Calculations on an O atom (bonded to 1 In and 3 Zn; 3.11 Å from the defect) at an O vacancy (charge +2; the missing O was bonded to 1 In and 3 Zn; nearest metals Zn at 1.9 Å, Zn at 2.3 Å, Zn at 2.4 Å, In at 2.5 Å and In at 3.3 Å) in amorphous In-Zn-O with In:Zn = 2:1 with LAK on r2SCAN geometries (remark: such values missed their lab check; a learned potential made the glass) yield a C_Q (e²qQ/h) of ¹⁷O of 2.76 MHz.
With HSE06 on r2SCAN geometries, we obtain for an O atom (neighbours Ga at 1.86 Å (which has 4 O), In at 2.14 Å (5 O), In at 2.17 Å (5 O); 2.06 Å from the defect) at an O vacancy (charge +2; the missing O was bonded to 3 In; nearest metals In at 2.0 Å, In at 2.3 Å, In at 2.4 Å, Ga at 3.1 Å and Ga at 3.4 Å) in In-Ga-Zn oxide (amorphous, 3:2:1 metal atomic ratio) (remark: such values missed their lab check; a learned potential made the glass; the sign means little, as η is near 1) a C_Q (e²qQ/h) of ¹⁷O of -3.95 MHz and an EFG asymmetry parameter η of 0.98.
With LAK on r2SCAN geometries, we obtain for an O atom (bonded to 2 In and 1 Ga; 3.87 Å from the defect) at an O vacancy (charge 0; the missing O was bonded to 4 In; nearest metals In at 1.7 Å, In at 1.9 Å, In at 2.3 Å, In at 2.4 Å and Ga at 3.5 Å) in amorphous In-Ga-O with In:Ga = 2:1 (remark: such values missed their lab check; a learned potential made the glass; it may ionize in a larger cell) a C_Q (e²qQ/h) of ¹⁷O of 5.19 MHz.
Calculations on an O atom (bonded to 2 In and 2 Ga; 3.37 Å from the defect) at interstitial H (charge +1; as a hydroxyl; nearest metals Ga at 2.3 Å, In at 2.6 Å, In at 2.6 Å, Ga at 2.7 Å and Ga at 2.7 Å) in amorphous In-Ga-O with In:Ga = 1:2 with HSE06 on r2SCAN geometries (remark: such values missed their lab check; a learned potential made the glass) yield a C_Q (e²qQ/h) of ¹⁷O of 2.67 MHz.
With r2SCAN, we obtain for an O atom (bonded to 1 In and 3 Zn; 3.62 Å from the defect) at interstitial H (charge -1; as H on metal; nearest metals Ga at 1.6 Å, Zn at 2.4 Å, Ga at 2.8 Å, Zn at 2.9 Å and Ga at 3.0 Å) in In-Ga-Zn oxide (amorphous, 1:4:1 metal atomic ratio) (remark: such values missed their lab check; a learned potential made the glass; usually not the lowest form at this charge) a C_Q (e²qQ/h) of ¹⁷O of 2.17 MHz and an EFG asymmetry parameter η of 0.62.
Calculations on an O atom (bonded to 4 Zn at 1.86 to 2.16 Å) in amorphous Ga-Zn-O with Ga:Zn = 1:5 (melt-quench model no. 5, without defects) with LAK on r2SCAN geometries (remark: such values missed their lab check; a learned potential made the glass) yield a C_Q (e²qQ/h) of ¹⁷O of 3.01 MHz.
Calculations on an O atom (bonded to 2 In and 1 Ga at 1.82 to 2.17 Å) (the lower in coupling of 2 such) in amorphous In-Ga oxide (In:Ga = 3:1) (defect-free, quenched sample 6) with r2SCAN with semicore states (remark: such values missed their lab check; a learned potential made the glass) yield a C_Q (e²qQ/h) of ¹⁷O of 4.48 MHz.
Calculations on an O atom (bonded to 1 In and 2 Ga; 3.37 Å from the defect) at interstitial H (charge +1; as a hydroxyl; nearest metals Ga at 2.4 Å, Ga at 2.5 Å, Ga at 2.6 Å, Ga at 3.0 Å and Ga at 3.4 Å) in amorphous In-Ga-O with In:Ga = 1:5 with HSE06 on r2SCAN geometries (remark: such values missed their lab check; a learned potential made the glass) yield a C_Q (e²qQ/h) of ¹⁷O of 6.65 MHz.
With HSE06 on r2SCAN geometries, we obtain for an O atom (bonded to 4 In; 3.03 Å from the defect) at an O vacancy holding one H (charge -1; as H on metal; the missing O was bonded to 2 In and 2 Zn; nearest metals In at 1.6 Å, In at 2.0 Å, Zn at 2.1 Å, Zn at 3.2 Å and Zn at 3.5 Å) in In-Ga-Zn oxide (amorphous, 5:1:3 metal atomic ratio) (remark: such values missed their lab check; a learned potential made the glass; metals trap two of the electrons, and in HSE06 such forms are almost never as stable as charge +1) a C_Q (e²qQ/h) of ¹⁷O of -2.57 MHz.
With r2SCAN, we obtain for an O atom (bonded to 2 In and 2 Zn; 3.31 Å from the defect) at an O vacancy (charge +2; the missing O was bonded to 2 In and 1 Zn; nearest metals Zn at 2.3 Å, In at 2.3 Å, In at 2.5 Å, Zn at 3.0 Å and Zn at 3.1 Å) in amorphous In-Zn oxide (In:Zn = 5:1) (remark: such values missed their lab check; a learned potential made the glass) a C_Q (e²qQ/h) of ¹⁷O of 2.54 MHz and an EFG asymmetry parameter η of 0.86.
With HSE06 on r2SCAN geometries, we obtain for an O atom (bonded to 1 In and 3 Zn; to 1 In and 4 Zn without the defect; 1.76 Å from the defect) at interstitial H (charge -1; as a hydroxyl; nearest metals Zn at 2.3 Å, Zn at 2.4 Å, Zn at 2.5 Å, Zn at 2.5 Å and Zn at 2.5 Å) in amorphous In-Zn-O with In:Zn = 1:3 (remark: such values missed their lab check; a learned potential made the glass; it may ionize in a larger cell; metals trap two of the electrons, and in HSE06 such forms are almost never as stable as charge +1) a C_Q (e²qQ/h) of ¹⁷O of 3.35 MHz.
Calculations on an O atom (bonded to 2 In and 1 Ga; 3.41 Å from the defect) at an O vacancy holding one H (charge +1; as H on metal; the missing O was bonded to 4 In; nearest metals In at 2.0 Å, In at 2.5 Å, In at 2.6 Å, In at 3.4 Å and In at 4.2 Å) in In-Ga-Zn oxide (amorphous, 10:1:1 metal atomic ratio) with LAK on r2SCAN geometries (remark: such values missed their lab check; a learned potential made the glass) yield a C_Q (e²qQ/h) of ¹⁷O of 4.67 MHz.
Calculations on an O atom (bonded to 2 Ga and 1 Zn; 3.09 Å from the defect) at interstitial H (charge -1; as a hydroxyl; nearest metals Zn at 2.2 Å, Ga at 2.6 Å, Ga at 2.7 Å, Ga at 2.8 Å and Ga at 2.9 Å) in amorphous Ga-Zn-O with Ga:Zn = 5:1 with HSE06 on r2SCAN geometries (remark: such values missed their lab check; a learned potential made the glass; metals trap two of the electrons; includes a lasting rearrangement of the glass) yield a C_Q (e²qQ/h) of ¹⁷O of 6.00 MHz.
Calculations on an O atom (bonded to 1 Ga and 2 Zn; to 1 Ga and 3 Zn without the defect; 3.51 Å from the defect) at an O vacancy with one H 4.2 Å away (charge -1; as H on metal; the missing O was bonded to 4 Zn; the metals nearest to the vacant site are Zn at 1.5 Å, Zn at 1.7 Å, In at 2.1 Å, Zn at 2.7 Å and Zn at 3.3 Å) in amorphous In-Ga-Zn oxide (In:Ga:Zn = 1:1:4) with LAK on r2SCAN geometries (remark: such values missed their lab check; a learned potential made the glass; it may ionize in a larger cell; metals trap two of the electrons, and in HSE06 such forms are almost never as stable as charge +1) yield a C_Q (e²qQ/h) of ¹⁷O of 3.68 MHz.
With LAK on r2SCAN geometries, we obtain for an O atom (bonded to 1 In, 2 Ga and 1 Zn; 3.60 Å from the defect) at an O vacancy (charge 0; the missing O was bonded to 1 In and 2 Zn; nearest metals Zn at 1.6 Å, In at 1.6 Å, Zn at 1.9 Å, Ga at 3.4 Å and Ga at 3.6 Å) in amorphous In-Ga-Zn oxide (In:Ga:Zn = 1:2:1) (remark: such values missed their lab check; a learned potential made the glass; the sign means little, as η is near 1) a C_Q (e²qQ/h) of ¹⁷O of -2.47 MHz.
Calculations on an O atom (neighbours Ga at 1.86 Å (which has 4 O), Ga at 1.90 Å (4 O), Zn at 2.08 Å (5 O); 2.82 Å from the defect) at an O vacancy holding one H (charge +1; as H on metal; the missing O was bonded to 2 Ga and 1 Zn; nearest metals Ga at 1.8 Å, Zn at 2.0 Å, Ga at 2.8 Å, Zn at 3.3 Å and Ga at 3.5 Å) in In-Ga-Zn oxide (amorphous, 1:3:2 metal atomic ratio) with LAK on r2SCAN geometries (remark: such values missed their lab check; a learned potential made the glass; includes a lasting rearrangement of the glass) yield a C_Q (e²qQ/h) of ¹⁷O of 5.67 MHz and an EFG asymmetry parameter η of 0.39.